Calculated properties

crystal, case, method, remark, ¹⁷O C_Q [MHz], EFG asymmetry parameter η
amorphous InGaZnO4, "O atom (bonded to 2 In and 1 Ga; 3.82 Å from the defect) at interstitial H (charge -1; as H on metal; nearest metals Zn at 1.6 Å, Zn at 1.7 Å, Ga at 2.5 Å, Ga at 2.8 Å and In at 3.5 Å)", DFT-r2SCAN, such values missed their lab check; a learned potential made the glass; usually not the lowest form at this charge; includes a lasting rearrangement of the glass, 5.54, 0.59